According to hybrid DFT (HSE06), interstitial hydrogen near the 4H-SiC(1-100)/SiO2 interface (depth of 5.6 Å in amorphous SiO2 from interface 2, 1 O neighbor(s) in charge state +1, 1 Si neighbor(s) in charge state -1) (remark: one site in one model; this method missed its lab check) has a transition level above valence band of 4H-SiC (+1/-1) of 2.21 eV, a transition level below conduction band of 4H-SiC (+1/-1) of 0.92 eV, a transition level above valence band of amorphous SiO2 (+1/-1) of 4.56 eV and a transition level below conduction band of amorphous SiO2 (+1/-1) of 2.91 eV.